First-principles data

Crystal; Case; Functional; Remark; s-like net spin within the atom's PAW radius [electrons]; p-electron spin moment of the atom within its PAW sphere [electrons]
amorphous InGaZnO4 of low density (5.24 g/cm³); "O atom (neighbours Zn at 1.96 Å (which has 4 O), Ga at 1.97 Å (4 O), Zn at 2.12 Å (3 O), In at 2.32 Å (4 O); 3.11 Å from the defect) at an O vacancy (charge +1; the missing O was bonded to 1 In and 3 Zn; nearest metals In at 1.9 Å, Zn at 2.3 Å, Zn at 2.3 Å, Zn at 2.5 Å and Ga at 3.8 Å)"; r2SCAN; "a learned potential made the glass; this form is never the stable one in HSE06"; 0.013; 0.077